r²SCAN+rVV10 predicts that a (010)-oriented surface of Ta₃SiTe₆ [#62] has a vacuum work function of 4.8 eV. DFT-PBEsol predicts that a (211)-oriented surface of CsCl-type ScAl has a vacuum work function of 3.5 eV.